First-principles data

Compound  System  Theory  Remark  IR intensity per cell with the field normal to the surface [km/mol]
β-Si₃N₄(0001) (NH₂: 6.0 nm⁻², NH: 6.0 nm⁻²)  band of the antisymmetric N-H stretch of weakly hydrogen-bonded NH2 bonded to Si (3 modes per cell) at the reacting site before the step N-H* + RuCp2 → N-Ru(C5H5)* + CpH, supercell cross-section 1.5 nm²  PBEsol  not checked against measurements  23
bare Si(001)-2×1  band of the Si-H stretch of SiH bonded to three Si (one mode per cell) at the reacting site after the step GeH3CH3(g) → GeH2CH3* + H* (at the two atoms of one dimer (bare Si and bare Si)), supercell cross-section 2.4 nm²  r2SCAN+rVV10  not checked against measurements; the product may have lower forms  12
4H-SiC(0001) surface with each topmost Si atom terminated by one H  band of the symmetric C-H stretch of CH3 bonded to N (6 modes per cell) at the reacting site after the step Si-H* + Hf(NMe2)4 → Si-Hf(NMe2)3* + HNMe2, supercell cross-section 1.0 nm²  rev-vdW-DF2  not checked against measurements; the product may have lower forms  45
a-InGaZnO₄ terminated by OH at an areal density of 6.9 nm⁻²  band of the bend of OH bonded to two Zn (one mode per cell) at the reacting site before the step O-H* + SiH3(NiPr2) → O-SiH3* + HNiPr2, supercell cross-section 1.2 nm²  r2SCAN+rVV10  not checked against measurements; one small patch, and a learned potential made the glass  2.3
Ge(100)-p(2×2) (clean, buckled dimers)  band of the skeletal bend at N bonded to two C and Ge (mixed with the Ge-N stretch of N bonded to two C and Ge; skeletal bend at Ge bonded to three Ge and N; one mode per cell) at the reacting site after the step Hf(NMe2)4 → Hf(NMe2)3* + NMe2*, supercell cross-section 1.3 nm²  rev-vdW-DF2  not checked against measurements; the product may have lower forms  1.6
(101̄0) surface of α-quartz SiO₂ bearing 7.6 vicinal silanols per nm²  band of the symmetric Si-C stretch of CH3 bonded to Si (mixed with the symmetric Si-O stretch of O bonded to two Si; one mode per cell) at the reacting site after the step O-H* + SiMe3(NMe2) → O-SiMe3* + HNMe2, supercell cross-section 1.3 nm²  rev-vdW-DF2  not checked against measurements; the product may have lower forms; less sure, as it couples to atoms that were held  2.3
Ru(0001), with a quarter layer of O in hcp hollows (2×2)  band of the umbrella of CH3 bonded to C (mixed with the scissor of CH2 bonded to C and two Ru; 2 modes per cell) at the reacting site after the step ZnEt2 → ZnEt* + Et*, 1.0 nm² cell  rev-vdW-DF2  not checked against measurements; the product may have lower forms  3.0
bare Rh(111)  band of the bend of SiH bonded to three Rh (2 modes per cell) at the reacting site before the step SiH3* → SiH2* + H* (earlier: SiH4 dissociates at its bond to H), 1.0 nm² cell  PBEsol  not checked against measurements; two H had left the Si atom beforehand, which the equation doesn't show  0.0